Calculated properties

1. VF3 (vanadium(III) fluoride) (space group C2/m): r²SCAN+D3(BJ) mean distance from the F site to its 2 nearest neighbours 1.949 Å
2. F1 Se2 (space group C2/m): rev-vdW-DF2 (remark: doubtful) mean distance from the F site to its 2 nearest neighbours 2.301 Å